Computed values

Within HSE06 ΔSCF on r2SCAN+rVV10 geometries, a C atom (in C10H10LaO3; bonded to H, 2 C and La; C-C 1.41 to 1.42 Å, C-La 2.83 Å; one of 5 alike) of the adsorbed product of the step O-La(C5H5)2* + O3 → O-La(C5H5)(C5H5O3)* (earlier: LaCp3 binds at O-H and loses Cp as CpH) on α-cristobalite SiO2(101) with 4.9 single silanols per nm² (coverage 0.61 per nm²) (remark: its lab check passed, but had no case like this; the product may have lower forms) is found to have a core-level C 1s binding energy (from the vacuum level of the adsorbate-free surface, calibrated to one measured line) of 289.33 eV. An O atom (bonded to 2 Ga and 1 Zn; 2.67 Å from the defect) at an O vacancy holding two H (charge +2; as one H on metal and a hydroxyl; the missing O was bonded to 2 Ga and 1 Zn; nearest metals Ga at 1.8 Å, Ga at 1.9 Å, Zn at 3.2 Å, Ga at 3.4 Å and Ga at 3.5 Å) in amorphous Ga-Zn oxide (Ga:Zn = 2:1) was studied in r2SCAN (remark: not checked against measurements; a learned potential made the glass; without the cell's charged background, about 0.2 eV higher per unit of positive charge; with the core hole its sign may differ), where its initial-state O 1s binding-energy shift (relative to its element's mean in the defect-free film) equals 0.23 eV and its initial-state O 1s binding-energy shift (relative to the same atom without the defect) equals 0.40 eV. Within HSE06, interstitial C diffusion in sinoite (Si$_{2}$N$_{2}$O) (path: the lowest for long-range travel along one line, charge -2) (remark: not checked against measurements) is found to have a migration barrier of 2.35 eV. Within HSE06 on r2SCAN geometries, an O atom (bonded to 1 In and 2 Ga at 1.83 to 2.12 Å) in amorphous In-Ga oxide (In:Ga = 1:5) (defect-free, quenched sample 4) (remark: such values missed their lab check; a learned potential made the glass) is found to have a quadrupole coupling C_Q of ¹⁷O of 5.44 MHz. The Ti-C pair (Ti on Rh's site and interstitial C) in Rh in Fm-3m (108-site supercell, 4.27 Å apart, sharing 1 host neighbour, C beside 6 Rh) was studied in PBEsol on rescaled r2SCAN geometries (remark: not checked against measurements), where its binding energy (positive if they attract) equals 0.057 eV. Within r2SCAN, an O atom (of a hydroxyl; neighbours Zn at 2.01 Å (which has 4 O), In at 2.10 Å (5 O), In at 2.54 Å (6 O); H at 0.997 Å; 1.0 Å from the defect) at interstitial H (charge +1; as a hydroxyl; nearest metals Zn at 2.3 Å, Zn at 2.5 Å, In at 2.8 Å, In at 2.8 Å and In at 3.0 Å) in amorphous indium zinc oxide with an atomic In:Zn ratio of 1:3 (remark: such values missed their lab check; a learned potential made the glass; includes a lasting rearrangement of the glass) is found to have a quadrupole coupling C_Q of ¹⁷O of -4.49 MHz and a field-gradient asymmetry η of 0.52. Within r2SCAN+rVV10, the SrO-terminated, hydroxylated and reconstructed tetragonal SrTiO$_{3}$(001) surface with two-Sr-bridging OH and lattice OH, after exchanging 6.6 OH per nm² for F (1.21 nm² supercell) is found to have a shift of the vacuum level from the unmodified surface (against the potential deep in the slab) of 1.51 eV. The band of the antisymmetric C-H stretch of CH3 bonded to Al (2 modes per cell) at the reacting site after the step AlMe2* → AlMe* + Me* (earlier: AlMe3 monomer dissociates at its bond to Me) on a-InGaZnO$_{4}$, bare surface (1.2 nm² surface cell) was studied in PBEsol (remark: one small patch, and a learned potential made the glass; the product may have lower forms), where its mean length of the stretching bonds equals 1.104 Å. Within rev-vdW-DF2, C6H5NH2 on clean Cu(110) (non-dissociative adsorption, θ = 0.93 nm⁻²) is found to have a shortest bond from adsorbate N to surface Cu of 2.16 Å. An In atom (bonded to 6 O; 3.08 Å from the defect) at an O vacancy holding one H (charge -1; as H on metal; the missing O was bonded to 3 In; nearest metals In at 1.9 Å, In at 2.0 Å, In at 2.7 Å, Zn at 3.0 Å and Zn at 3.1 Å) in amorphous indium zinc oxide with an atomic In:Zn ratio of 2:1 was studied in HSE06 on r2SCAN geometries (remark: such values missed their lab check, which had only other elements; a learned potential made the glass; it may ionize in a larger cell; metals trap two of the electrons, and in HSE06 such forms are almost never as stable as charge +1), where its quadrupole coupling C_Q of ¹¹⁵In equals -235 MHz. The etch reaction MgCl2(s) + 2 H2O(g) → Mg(OH)2(g) + 2 HCl(g) of solid MgCl$_{2}$ in R-3m was studied in r2SCAN+rVV10, where its overall reaction energy per atom removed equals 4.48 eV. Within rev-vdW-DF2, CH3CH2CH3 adsorbed on Si/Ti-terminated Ti5Si3(0001) (remark: this method missed its lab check; the program warned about an electronic state) is found to have an adsorption energy (negative if bound) of -0.48 eV and a formation energy (against CH4(g) and H2(g)) of 0.85 eV. the reaction Ru(acac)3* → Ru(CH3C(O)CC(CH3)O)(acac)2* + H* on Al-terminated RuAl(100) precovered with 11.2 H per nm² (1.61 nm² cell, acac: acetylacetonate) was studied in RPBE//rev-vdW-DF2 (remark: the barrier may be far too high, as the path may not begin at the reactant's lowest pose; it binds differently on the clean surface), where its energy of the transition state less that on the clean surface, both relative to the gas equals -0.69 eV. Within HSE06-D3(BJ) on r2SCAN+rVV10 geometries, one Si atom on free-standing monolayer h-BN with a tetravacancy centred on a missing N (the N and its three neighbours) whose 6 edge atoms are O (position: landing site) is found to have a computed gap between the filled and empty levels at Γ (in a periodic sheet of 68 atoms) of 3.20 eV. Within optB88-vdW//rev-vdW-DF2, SiH2Cl adsorbed on Si-terminated tetragonal MoSi2(112) precovered with 2.4 (CH3)3CN per nm² (1.65 nm² cell) (remark: the same calculation in rev-vdW-DF2 missed its lab check on clean surfaces) is found to have a formation energy (against SiH4(g), HCl(g) and H2(g)) of -1.41 eV. the aqueous cleavage of the Si-H bond of SiH(CH3)2-H (a cluster model of hydrogen-rich SiC or SiCO) by HF (3 further explicit waters, etchant at 1 mol/L, direct path with no adduct) was studied in LC-ωPBE-D3(BJ)/SMD//B3LYP-D4 (remark: this method missed its lab check), where its Gibbs energy barrier at 25 °C (largest rise from the reactants or any minimum reached first) equals 108.2 kJ/mol and its log10 of the Eyring rate per bond in s⁻¹ (25 °C, 1 mol/L of etchant) equals -6.2. A Cl atom (bonded to Si, and to Hf of the surface) of intact adsorbed Si2Cl6 on a-HfO$_{2}$ (6.7 OH/nm²) (adsorption density 0.84 nm⁻²) was studied in HSE06 ΔSCF on r2SCAN+rVV10 geometries (remark: its lab check passed, but had no case like this; one small patch, and a learned potential made the glass; at best metastable, as a reacted form is lower), where its core-level Cl 2p3/2 binding energy (from the vacuum level of the adsorbate-free surface, calibrated to one measured line) equals 202.88 eV. Within r2SCAN, Os on Ga's site in beta-Ga2O3 in C2/m (on the Ga site with 6 O neighbours at a mean 2.00 Å, net spin 3 μB at charge +2 and 2 μB at charge +1) (remark: this method missed its lab check) is found to have a transition level above valence band (+2/+1) of 1.22 eV and a transition level below conduction band (+2/+1) of 1.81 eV. Within r2SCAN, V_Ge near the SiO$_{2}$/Si$_{0.5}$Ge$_{0.5}$(001) interface with Si$_{0.5}$Ge$_{0.5}$ coherently strained to Si (d$_{int}$ = 4.9 Å in Si$_{0.5}$Ge$_{0.5}$ (interface #2), 1NN shell: 2 Ge, 2 Si) (remark: one site in one model; one charge is only metastable; a nearby site is lower; a lower state of another sort isn't counted; the defect moves or rebonds away from this site; the same calculation in HSE06 missed its lab check) is found to have a transition level above valence band of Si0.5Ge0.5 (-2/-3) of 0.94 eV. vacancy-compensated Sc-doped Pca2₁ Hf$_{0.25}$Zr$_{0.75}$O$_{2}$, Sc on 6.25% of cation sites and vacancies on 1.56% of O sites (stress-free boundary conditions, one quasirandom Zr$_{23}$Hf$_{7}$Sc$_{2}$O$_{63}$ simulation cell, whole-cell polarization switching that swaps polar and spacer layers) was studied in r2SCAN+rVV10 (remark: not checked against measurements), where its switching barrier equals 41.4 meV per formula unit, its energy of the reversed state relative to the start, with the dopants left in place equals 12.7 meV per formula unit and its spontaneous polarization (half the charge switched along c) equals 49.5 μC/cm². a free-standing (001) slab of antipolar orthorhombic (Pbca) ZrO$_{2}$ with 6 cation layers (ε$_{∥}$ = +3% (biaxial), both faces clean, (hkl) in the 10.1 × 5.3 × 5.1 Å setting) was studied in PBEsol on r2SCAN+rVV10 geometries (remark: not checked against measurements; it may have no barrier to the lower form; only metastable), where its surface energy (mean of both faces, relative to the equally strained crystal) equals 1.44 J/m2, its energy relative to the bulk monoclinic (P21/c) phase without strain equals 556.1 meV per cation and its magnitude of the difference between its faces' vacuum levels equals 0.01 eV. N on O's site next to a vacancy of O in ZrSiO4 in I41/amd (charge 0, spin 1/2, about Cs symmetry, nucleus: O with 1 Si at 1.63 Å and 2 Zr at 2.16 to 2.24 Å, 3.54 Å from the atom with the most spin, mean of 2 alike) was studied in DD-PBE0 on HSE06 geometries (remark: this charge is never the stable one), where its isotropic ¹⁷O hyperfine coupling a equals -5.86 MHz, its axial ¹⁷O hyperfine coupling b (A∥ = a + 2b) equals -2.48 MHz, its quadrupole coupling eQVzz/h of ¹⁷O equals -2.54 MHz and its net spin on the atom (in its Voronoi cell) equals 0.029 electrons. three-step thermal ALD of CoSi on Co/Si-terminated CoSi(100) (cobaltocene pulse, then SiHCl$_{3}$, then H$_{2}$) (doses: 10 Pa for 2 s then 100 Pa for 10 s then 100 Pa for 10 s, with 5 s purges) was studied in a mean-field microkinetic model on optB88-vdW//rev-vdW-DF2 (worse than guessing on published processes) (remark: this model missed its lab check; growth from the precursor alone may be false; the model has no sink for the precursor's carbon, so any that stays limits growth; some by-products' volatility is assumed; etching; that may be false, as this functional puts deposition too far uphill; etching may be this functional's error), where its net Co growth per cycle (400 °C) equals -1.2 atoms/nm² and its net Si growth per cycle (400 °C) equals -1.2 atoms/nm². Within r2SCAN+rVV10, an O atom (in C2H5O; bonded to C, and to Al of the surface; accepting an H bond from O) of reacted EtOH (split into C2H5O (on Al) and H (on O)) on pristine surface of amorphous Al$_{2}$O$_{3}$ (adsorption density 0.90 nm⁻²) (remark: one small patch, and a learned potential made the glass; other products may be lower) is found to have a bond length O-C of 1.43 Å, a bond length O-Al (to the surface) of 1.73 Å, a hydrogen-bond length from H to its acceptor (accepted from O) of 1.57 Å and a height above the adsorbate-free surface's top heavy atom of 0.7 Å.